Simulation summary

| crystal | symmetry | system | theory | remark | result |
|---|---|---|---|---|---|
| MgSc4Ag (110) | #123 | 9.2 Å thick film | HSE12 | - | density of states within about 0.2 eV of the Fermi level 0.725 states/eV per atom |
| CrWCN | P3m1 | - | SCAN+rVV10 | doubtful: it includes the strain energy of another functional's geometry | formation energy -0.22 eV per atom |
| L21 ZrAu2In | - | - | DFT (r2SCAN) | - | density of states within about 0.4 eV of the Fermi level 0.332 states/eV per atom |
| YScPd2 | #71 | - | hybrid DFT (HSE06) | - | density of states within about 0.4 eV of the Fermi level 0.516 states/eV per atom |